PBEsol predicts that the (210) face of TaZrN (P4/nmm) has a work function of 3.4 eV.